DFT-r2SCAN gives Th2Fe12Co3Ga2 [R-3m] a largest atom-resolved magnetic moment of 2.82 μB, a μ_0M_s of 1.49 T, an abs(P(E_F)) of 49 % and an E(lowest non-FM order) − E(FM) of 129 meV per magnetic atom. DFT-r2SCAN gives Lu₂Ru₃Zn [P6₃/mmc] a largest atom-resolved magnetic moment of 0.74 μB, a μ_0M_s of 0.22 T, an abs(P(E_F)) of 16 % and an E(lowest non-FM order) − E(FM) of 5 meV per magnetic atom.